First-principles data

At the DFT (r2SCAN) level, Al2GaP3 [P31m] shows a lowest ω_opt(Γ) (< 0 if imaginary) of 99.69 1/cm, an average lattice thermal conductivity at 300 K of 42.59 W/m·K, a lattice thermal conductivity perpendicular to the c axis at 300 K of 44.25 W/m·K, a phonon thermal conductivity along the c-axis at 300 K of 39.28 W/m·K and an orientation-averaged phonon thermal conductivity at 300 K for isotopically pure material of 43.48 W/m·K.
At the PET-OMat-S (machine-learned potential) level, Pd2YAl [P4/mmm] shows an elastic modulus C44 of 40.70 GPa, a Poisson's ratio from the Hill-averaged bulk and shear moduli of 0.359, an aggregate compressional wave velocity VP of 4.350 km/s, a S-wave velocity of the polycrystalline material of 2.038 km/s and a ΘD (elastic) of 261.2 K.